Within r2SCAN with HSE06's shift, non-crystalline Ta0.68Si0.32O2.34 (remark: a learned potential made the glass) is found to have a calculated Tauc bandgap Eg of 4.925 eV and a n at 633 nm of 1.878.